First-principles data

With PBE, we obtain for MoWO6 (P4mm) (-1.6% biaxial strain in the (001) plane) (remark: without LO-TO splitting) a maximum zone-center phonon frequency (no LO-TO splitting) of 1032 1/cm.